Calculated properties

Q: What does SevenNet-0+D3(BJ) (machine-learned potential) give for a two-dimensional structure of WMo3P4Br4 (remark: doubtful: the cell and its end members may not have kept one structure)?
A: The enthalpy of mixing from the two-dimensional end members MoPBr and WPBr of the same structure type is 0.567 meV atom⁻¹.